First-principles data

formula; space group; case; method; remark; result
As₃GeInZn; #8; -; GGA-PBEsol; -; "DOS within ~0.2 eV of EF 0.040 states/eV per atom; Voigt–Reuss–Hill shear modulus 33.12 GPa; Hill-averaged Young's modulus 84.55 GPa; νH 0.276; longitudinal sound speed in the polycrystalline material 4.431 km/s; aggregate shear-wave velocity VS 2.464 km/s"
Pd₇Ti (100) surface; #139; 5.8 Å thin film; HSE; -; DOS within ~0.2 eV of EF 0.487 states/eV per atom
Ge₂Ti₂W (101) surface; #127; 12.3 Å thin film; GGA-PBEsol; -; DOS within ~0.2 eV of EF 0.621 states/eV per atom
CeTeCl; -; (001) film, about 8 Å thick, with Se for the outermost Te; GGA-PBEsol; -; "DOS within ~0.2 eV of EF 2.618 states/eV per atom; spin polarization ratio near the Fermi energy 99.99 %; maximum spin magnetic moment on a single atom 1.003 μB"
PdIn2; Fddd; (010) surface, 7.4 Å film; BEEF-vdW; -; DOS within ~0.2 eV of EF 0.439 states/eV per atom
CGe₂ (100) surface; #119; 3.5 Å thin film; r²SCAN; -; DOS within ~0.2 eV of EF 0.315 states/eV per atom
CoNi₂; #71; -; HISS; -; "DOS within ~0.2 eV of EF 0.305 states/eV per atom; spin polarization ratio near the Fermi energy -38.26 %; maximum spin magnetic moment on a single atom 2.208 μB"
Ge₂Pd₃SiTi₃; #189; -; r²SCAN; -; DOS within ~0.2 eV of EF 0.420 states/eV per atom
AgSr₂Zn (110) surface; #123; 8.2 Å thin film; HSE; doubtful; DOS within ~0.2 eV of EF 0.637 states/eV per atom
CrPd₄ (110) surface; #87; 4.3 Å thin film; HISS; not the ground state; "DOS within ~0.2 eV of EF 0.229 states/eV per atom; spin polarization ratio near the Fermi energy 46.00 %; maximum spin magnetic moment on a single atom 3.633 μB"
CoPtW (110) surface; #44; 10.9 Å thin film; r2SCAN+rVV10; -; DOS within ~0.2 eV of EF 0.859 states/eV per atom
Ga₂Hf₆Pd (10-10) surface; #189; 20.2 Å thin film; r2SCAN+SOC; -; DOS within ~0.2 eV of EF 0.892 states/eV per atom
CuIn; -; (10-10) film, about 11 Å thick, with Au for the outermost In; optB86b-vdW; -; DOS within ~0.2 eV of EF 0.396 states/eV per atom
AlC₂GeNb₄; #187; -; r2SCAN+D3(BJ)-ATM; -; DOS within ~0.2 eV of EF 0.347 states/eV per atom
Ga₂MoTi₃; #123; -; HSE; -; DOS within ~0.2 eV of EF 0.363 states/eV per atom
CoCu₄Pt (10-10) surface; #164; 4.5 Å thin film; optPBE-vdW; -; "DOS within ~0.2 eV of EF 0.770 states/eV per atom; spin polarization ratio near the Fermi energy -43.20 %; maximum spin magnetic moment on a single atom 1.688 μB"
CoPd; -; slab cut parallel to the (10-10) plane, approximately 9 Å thick, {211} in cubic notation, with copper replacing the outermost palladium; HSE; -; "DOS within ~0.2 eV of EF 0.307 states/eV per atom; spin polarization ratio near the Fermi energy -27.57 %; maximum spin magnetic moment on a single atom 2.264 μB"
AsMoNi (10-10) surface; #189; 20.6 Å thin film; GGA-PBEsol; -; DOS within ~0.2 eV of EF 0.751 states/eV per atom
Al₃Hf₃Ir₂Rh (10-10) surface; #189; 6.2 Å thin film; r2SCAN+rVV10; -; DOS within ~0.2 eV of EF 0.823 states/eV per atom
Au4Sn2Bi3; C2/m; (010) surface, 8.4 Å film; HSE; -; DOS within ~0.2 eV of EF 0.380 states/eV per atom
V7Mo2; C2/m; (100) surface, 9.0 Å film; r2SCAN+rVV10; -; DOS within ~0.2 eV of EF 1.092 states/eV per atom
In₃NiPd (11-20) surface; #164; 8.9 Å thin film; LDA; -; DOS within ~0.2 eV of EF 0.423 states/eV per atom
Al₆Rh₅Ru (001) surface; #71; 18.9 Å thin film; HSE; -; DOS within ~0.2 eV of EF 0.206 states/eV per atom
In₂Ir₂Sr (100) surface; #129; 4.5 Å thin film; HSEsol; -; DOS within ~0.2 eV of EF 0.307 states/eV per atom
C₄TiVZr₂ (11-20) surface; #160; 6.3 Å thin film; HSE; -; DOS within ~0.2 eV of EF 0.333 states/eV per atom
AlAu₂Sr₂ (100) surface; #43; 5.4 Å thin film; GGA-PBEsol; -; DOS within ~0.2 eV of EF 0.792 states/eV per atom
Ga₆Ir₄Y (001) surface; #121; 9.2 Å thin film; r2SCAN+SOC; -; DOS within ~0.2 eV of EF 0.456 states/eV per atom
GeHf₂NiSi (010) surface; #12; 5.8 Å thin film; r²SCAN; -; DOS within ~0.2 eV of EF 0.809 states/eV per atom
AgGa₅Mg₄ (101) surface; #123; 8.9 Å thin film; r²SCAN; -; DOS within ~0.2 eV of EF 0.411 states/eV per atom
CoV₁₁ (001) surface; #71; 6.1 Å thin film; r²SCAN; -; DOS within ~0.2 eV of EF 1.575 states/eV per atom
CeCoSb₂ (100) surface; #129; 4.3 Å thin film; GGA-PBEsol; doubtful; DOS within ~0.2 eV of EF 1.134 states/eV per atom
AuPdSb₂; -; slab cut parallel to the (10-10) plane, roughly 15 angstroms thick; r²SCAN; -; DOS within ~0.2 eV of EF 0.445 states/eV per atom